DFT (r2SCAN) gives a (11$\bar{2}$0) slab of Pb$_3$C$_2$Ge (P3m1, #156) (film 7.8 angstroms in thickness) a vacuum work function of 4.2 eV.
DFT (LDA) predicts that a (110) film of AlAs (~12 Å thick, outermost As replaced by N) (remark: doubtful) has a vacuum work function of 4.9 eV.
DFT (LDA) predicts that a sheet of In$_2$AsBi (P4mm, #99) (layer count 2) (remark: doubtful) has a vacuum work function of 4.2 eV.
DFT (LDA) gives a (11$\bar{2}$0) slab of CuTa (R$\bar{3}$m, #166) (film 9.8 angstroms in thickness) a vacuum work function of 4.1 eV.
PBE+D3(BJ) gives a sheet of bulk Janus 3R-MoSSe (layer count 4) (remark: doubtful) a vacuum work function of 5.7 eV.
DFT (r2SCAN) gives a sheet of MoReS4 a vacuum work function of 4.6 eV.
DFT-PBEsol predicts that a substitutional phosphorus impurity at the sulfur site in a sheet of MoSTe (25% P-doped) (remark: doubtful) has a vacuum work function of 4.4 eV.
DFT-PBE gives a (100) slab of NbTiO$_4$ (I$\bar{4}$m2, #119) (film 5.9 angstroms in thickness) a vacuum work function of 3.7 eV.